Simulation summary

Calculations on the (100) surface of EuNiGe₃ in I4mm (4.3 Å slab) with r2SCAN yield a spin polarization near the Fermi level of 27.25 % and a largest local magnetic moment (spin contribution) of 6.870 μ_B.
With r2SCAN, we obtain for the (001) surface of CoNi₂ in I4₁/amd (5.2 Å slab) (remark: doubtful) a spin polarization near the Fermi level of -71.13 %.
Calculations on the (110) surface of RhCoZnAl in F-43m (8.2 Å slab) with HSE06 (remark: doubtful) yield a spin polarization near the Fermi level of -2.94 %.
With PBEsol, we obtain for Ir substituting for Co in VCo2Ga in Fm-3m (12.5% Ir) a spin polarization near the Fermi level of 40.33 %, a total magnetic moment per cell of 7.962 μ_B and a largest local magnetic moment (spin contribution) of 1.053 μ_B.
Calculations on VCr₃Al₅ in Imm2 with PBEsol yield a spin polarization near the Fermi level of -1.17 %, a max. Γ phonon freq. (computed cell) of 379.6 cm-1, a largest local magnetic moment (spin contribution) of 0.771 μ_B, a VRH Poisson's ratio of 0.268, a vL (polycrystal) of 7.027 km s⁻¹ and a transverse elastic wave velocity in the polycrystal of 3.954 km s⁻¹.
With r2SCAN, we obtain for Bi-site Mn in Mg₄Ag₅Bi in P4/mmm (1 in every 4 substituted) a spin polarization near the Fermi level of -7.53 %, a total magnetic moment per cell of 4.718 μ_B and a largest local magnetic moment (spin contribution) of 4.570 μ_B.
Calculations on the (110) surface of CoNi₅Cu₄ in P4/mmm (5.2 Å slab) with PBEsol (remark: doubtful) yield a spin polarization near the Fermi level of -70.11 %.
With HSEsol, we obtain for Sc-site Zr (next to 1 Co and 7 Ir) in Sc₃Ir₂Co in P-3m1 (doped with 5.56% zirconium) (remark: doubtful: the average over energy may be far from the value at the Fermi level itself, and can even change the other way) a spin polarization near the Fermi level of 15.55 %.
With PBEsol, we obtain for the (100) surface of FeCo₅Ni₂ in I4/mmm (3.5 Å slab) (remark: doubtful) a spin polarization near the Fermi level of -71.42 %.
Calculations on Fe-site Zn (site 2 of 5) in Fe₅Co in P-3m1 (doped with 10% zinc) with HSEsol yield a spin polarization near the Fermi level of -57.95 %, a total magnetic moment per cell of 29.82 μ_B and a largest local magnetic moment (spin contribution) of 3.070 μ_B.
Calculations on Ba₃Hf₂VO₉ in P-3m1 with LDA yield a spin polarization near the Fermi level of 90.08 % and a largest local magnetic moment (spin contribution) of 0.889 μ_B.
Calculations on the (11-20) surface of CoCu in R-3m (3.7 Å slab) with r2SCAN (remark: doubtful) yield a spin polarization near the Fermi level of -50.21 %.
Calculations on the (10-10) surface of Fe₂Co₃Ga in P-3m1 (6.9 Å slab) with LDA (remark: doubtful) yield a spin polarization near the Fermi level of -43.82 %.
Calculations on Cd-site Ni in rock-salt CdO (1 in every 16 substituted) with r2SCAN yield a spin polarization near the Fermi level of -3.55 %, a total magnetic moment per cell of 2.006 μ_B and a largest local magnetic moment (spin contribution) of 1.678 μ_B.
With PBEsol, we obtain for a neutral Ni-on-Cu antisite in PtNiCu2 in I4/mmm (32-atom cell) a spin polarization near the Fermi level of -13.36 % and a largest local magnetic moment (spin contribution) of 0.521 μ_B.
With HSE06, we obtain for Cu-site Fe in infinite-layer SrCuO₂ in P4/mmm (1 in every 8 substituted) a spin polarization near the Fermi level of 56.47 %, a total magnetic moment per cell of 3 μ_B and a largest local magnetic moment (spin contribution) of 3.331 μ_B.
With SOGGA, we obtain for the (010) surface of MnPt₂Zn₈ in Immm (10.5 Å slab) (remark: not the ground state; doubtful) a spin polarization near the Fermi level of -15.79 %.
With LDA, we obtain for the (001) surface of FePt₂ in I4₁/amd (5.7 Å slab) (remark: doubtful) a spin polarization near the Fermi level of -38.13 %.
Calculations on the (100) surface of CaMnRuSi2 in I-4m2 (6.0 Å film) with BEEF-vdW (remark: doubtful) yield a spin polarization near the Fermi level of -23.25 %.
With r2SCAN, we obtain for Co-site Fe in Ca₂CoNiN₂ in Pmmm (1 in every 4 substituted) (remark: doubtful) a spin polarization near the Fermi level of -20.81 %, a total magnetic moment per cell of 6.502 μ_B and a largest local magnetic moment (spin contribution) of 2.606 μ_B.
Calculations on a film, in (110) orientation, of Ti₂VSn (~12 Å thick, indexed on the ordered crystal's axes, outermost Sn replaced by Pb) with BEEF-vdW yield a spin polarization near the Fermi level of -20.79 % and a largest local magnetic moment (spin contribution) of 1.130 μ_B.
Calculations on SrMoF₆ in Fm-3m with r2SCAN yield a spin polarization near the Fermi level of 100 % and a largest local magnetic moment (spin contribution) of 1.301 μ_B.
Calculations on the (010) surface of Fe₄Co in Fmmm (4.0 Å slab) with r2SCAN (remark: doubtful) yield a spin polarization near the Fermi level of -72.48 %.
Calculations on Pd substituting for V in Mg2VO4 in Fd-3m (1 in 4) with HSE06 yield a spin polarization near the Fermi level of -2.86 %, a total magnetic moment per cell of 5 μ_B and a largest local magnetic moment (spin contribution) of 1.609 μ_B.